First-principles data

Ti12ZnSn3 in Im-3m | SG4 | average volume per atom 16.9 A^3/atom
ordered Ba₀.₇₅Ca₀.₂₅S in Cmmm, no. 65 | GAM | average volume per atom 31.5 A^3/atom
Co2AgAl in P-6m2 | EAM (force field) | average volume per atom 14.0 A^3/atom
Pt4CuSn in C2/m | r2SCAN+D3(BJ) | average volume per atom 15.3 A^3/atom
Ta₂V₂Cr₃W₅Mo₄ in I4̄2m, no. 121 | DFT (PBEsol) | average volume per atom 14.7 A^3/atom
ThOI₂ in R3m, no. 160 | rVV10 | average volume per atom 29.3 A^3/atom
SrTeF6 in C2/m | DFT (PBEsol) | average volume per atom 22.4 A^3/atom
TiTaMo₃ in Fmm2, no. 42 | r2SCAN meta-GGA | average volume per atom 16.1 A^3/atom